Calculations on the hafnium platinum nickel silicide HfPt₂NiSi₄ (Pm) with r2SCAN+SOC yield a density of states within about 0.4 eV of the Fermi level of 0.338 states/eV per atom.
With DFT (r2SCAN), we obtain for a neutral Ga antisite on the Fe site (Ga_Fe) in Mg-Fe-Ga compound Mg₂FeGa₃ (P6₃/mmc) (36-atom supercell, referenced to the pure elements) a defect formation energy of 0.07 eV.
With DFT (PBEsol), we obtain for a neutral Ru vacancy in K2RuBr6 (Fm-3m) (36-atom cell) a density of states within about 0.4 eV of the Fermi level of 0.756 states/eV per atom, a spin polarisation near the Fermi level of -44.59 %, a net spin moment of the cell of 9.974 μB and a largest spin moment on one atom of 1.519 μB.
Calculations on a sheet of W2Mo3S2Se8 (Cm) (1 layer) with HSE12s yield a calculated band gap of 1.85 eV.
With HISS, we obtain for In7GaSe8 (R3m) a calculated smallest direct gap of 1.573 eV and a hole mass (harmonic mean over directions) of 0.310 m_e.
With DFT (r2SCAN), we obtain for Co-site Au (Au_Co) (next to 1 Co, 2 Fe, 7 Ni and 2 Pd) in Fe-Co-Pd-Ni compound Fe₃Co₃PdNi₉ (Pm) (on 1 of 6 sublattice sites) a substitution energy of 0.47 eV.
With hybrid DFT (HSE06), we obtain for K₃Na₃Pt₃SbTe₅ (P1) (far configuration) (remark: doubtful: the reference from which the result counts may be unsound) an interaction energy of the pair (negative for attraction) of -0.017 eV.
Calculations on the (110) facet of cobalt zinc silicide Co₂ZnSi (P4/mmm) (film thickness 7.6 Å) with optPBE-vdW yield a calculated band gap of 0.00 eV.
With DFT (PBEsol), we obtain for the (112̄0) facet of vanadium molybdenum chromium nitride VMo₂CrN₄ (P6̄m2) (film thickness 4.1 Å) (remark: doubtful) a density of states within about 0.2 eV of the Fermi level of 0.623 states/eV per atom.
Calculations on La₂CuNiRu₂Ge₄ (C222) with hybrid DFT (HSE06) yield a bulk modulus of 116 GPa.
Calculations on the (110) facet of ordered ScSe₀.₈S₀.₂ (I4/m) (film thickness 12.0 Å) with DFT (PBEsol) yield a density of states within about 0.2 eV of the Fermi level of 0.539 states/eV per atom.
With r2SCAN+SOC, we obtain for Zn substituting for W in WAs2 (C2/m) (1 in 12) a density of states within about 0.4 eV of the Fermi level of 0.369 states/eV per atom.